When one impact of a neutral 25 eV Ar atom on bare Si(100) p(2x2) slab with tilted dimers (incident along the normal, aimed at a point 0.1 Å from the middle of the widest gap between the top atoms, on a line that passes 2.00 Å from Si 1.4 Å below the top and 0.10 Å from Si 2.7 Å below the top, slab at 0 K, at the moment of the greatest force on the projectile) is calculated with r²SCAN molecular dynamics (remark: one trajectory, not a mean), the force on the incident particle is 27.0 eV/Å, the distance between the projectile and the nearest Si atom is 1.60 Å and the projectile kinetic energy is 7.10 eV.